CdAlAsSe [R3m, #160] / PET-OMAD-S (machine-learned potential) / volume: 25 A^3/atom
Al4NSb3 [I-42m, #121], +4.5% uniaxial strain along [110] / GGA-PBEsol / volume: 23 A^3/atom
Pd2Te2IBr3 [Pm, #6] / r²SCAN+D3(BJ) / volume: 28 A^3/atom
Ga4P2AsSb [P3m1, #156], +1% uniaxial strain along [1-100] / SG4 / volume: 23 A^3/atom
Ga3AlN2P2 [Cmm2, #35] / GGA-PBEsol / volume: 15 A^3/atom
TiSi3C4 [Cm, #8] / HSE06 / volume: 11 A^3/atom
Y3GaSe2 [Immm], +2% biaxial strain in the (001) plane / PET-OMAD-S (machine-learned potential) / volume: 24 A^3/atom
SrMgHgN2 [I4mm, #107] / HSE06 / volume: 17 A^3/atom